First-principles data

| Formula | Symmetry | Case | Theory | Remark | Result |
|---|---|---|---|---|---|
| C-type Y2O3 | - | O_i–Al_Y, charge +1, spin 1/2, on the Y site with 6 O at a mean 2.28 Å, about C1 symmetry, nucleus: Al with 5 O at 1.82 to 2.09 Å, part of the defect, 3.03 Å from the atom with the most spin | PBEsol on HSE06 geometries | this charge is never the stable one; the isotropic part lacks core polarization | a_iso(²⁷Al) -6.15 MHz; ²⁷Al dipolar hyperfine coupling b (A_∥ = a_iso + 2b) 0.33 MHz |
| (101)-oriented α-cristobalite SiO2 with 4.9 single surface silanol groups per square nanometer | - | etch step (*O)SiF3 + HF(g) + H2O(g) → *OH + H2O(g) + SiF4(g) (HF breaking the last Si-O back bond, with H2O as the proton's relay), periodic slab with a lateral area of 1.63 nm² | r²SCAN+rVV10 | - | energy of the highest occupied state of the initial slab, referenced to vacuum -8.27 eV; position of the slab's lowest empty level prior to reaction, with the vacuum level set to zero -1.60 eV; position of the slab's highest occupied electronic level after the step and loss of any gaseous product (vacuum level set to zero) -8.09 eV; lowest unoccupied energy level of the slab relative to vacuum after the reaction step and removal of any gaseous product -1.50 eV |
| bare (100)-oriented copper surface | - | C atom (bonded to 3 C) of intact adsorbed Ru(EtCp)2, surface concentration Γ = 0.99 nm⁻² | r²SCAN ΔSCF on r²SCAN+rVV10 geometries | its lab check passed, but had no case like this; partly dissociated, with a bond stretched by over 18% | C 1s core-level binding energy relative to E_F (calibrated against one experimental peak) 284.53 eV |
| the gas-phase reaction HfCp2Cl2 + cyclo[OSiH2OSiH2OSiH2] → Hf(OSiH2OSiH2OSiH2(cyclo[CHCHCHCHCH]))CpCl2 | - | second reactant: a molecular model of a siloxane ring of three Si; surface modeled: silica | ωB97X-D3(BJ) | - | first reactant's reacting Hf–C bond length 2.48 Å; BO_Mayer(Hf–C) of the reacting bond in reactant 1 1.80; q(Hf) (Hirshfeld, reactant 1) 0.51 e; length of the reacting Si–O bond in the second reactant 1.64 Å; second-reactant Mayer bond order for the Si–O bond that undergoes reaction 1.11; Hirshfeld partial charge on Si at the reaction site of the second reactant 0.51 e |
| amorphous ternary oxide containing indium and zinc in a mole ratio of 1 to 3 | - | Zn atom (bonded to 4 O at 1.89 to 2.08 Å) (the lower in coupling of 2 such), melt-quench model no. 6, without defects | r²SCAN with semicore states | such values missed their lab check; a learned potential made the glass | ⁶⁷Zn NMR quadrupolar coupling parameter C_Q -25.3 MHz |
| In at the Rh(111)/β-Si3N4(0001) coincidence interface | - | substitutional solute on the Rh sublattice at 1.1 Å from the interfacial plane, 1.56 nm² per solute, 25:3 supercell matching, rotation 30°, in-plane strain in Si3N4 of 2% and 2% | r2SCAN | not checked against measurements; an idealized interface, with no sites tried inside the Si3N4 | segregation energy from substitutional solution in bulk rhodium (negative when the solute is bound) -0.65 eV |
| Si | - | Sn_Si–Au_Si, spin-1/2 center with charge 0, near-Cs symmetry | r²SCAN on HSE06 geometries | - | net spin magnetization summed over all Au sites 0.16 electrons; net spin magnetization summed over all Si sites 0.83 electrons; net spin magnetization summed over all Sn sites 0.01 electrons |
| MgO | Fm-3m | C on O's site, net spin 0 μB at charge +6 and 1 μB at charge +5 | HSE06 | it has rearranged away from the named sites; one charge is never the lowest (negative U); an unsure charge correction | (+5/+6) transition level above the valence band 0.06 eV; (+5/+6) transition level below the conduction band 6.48 eV |